1. La3Au3Bi2Sb2 (I2_13), temperature: 900, bands: hse06, doping: 20: Boltzmann transport with scattering in proportion to the density of states (r2SCAN's bands fitted to HSE06's, without spin-orbit coupling) S (n-type, 10²⁰ cm⁻³, 900 K, τ ∝ 1/DOS) -163 μV/K, Seebeck coefficient at 900 K and a hole concentration of 10²⁰ cm⁻³ (scattering rate proportional to the DOS) 300 μV/K